First-principles data

r2SCAN+rVV10 gives HfS2 (P-3m1) with P on 5.56% of the S sites (1.7×10²¹ cm⁻³) (bulk layered crystal, periodic array of neutral dopants, at the undoped r2SCAN+rVV10 lattice, site symmetry 3m) (remark: not checked against measurements) an average bond length around P of 2.558 Å, a P off-center displacement of 0.07 Å and an average nearest-neighbor distance of the replaced atom in the undoped crystal of 2.539 Å.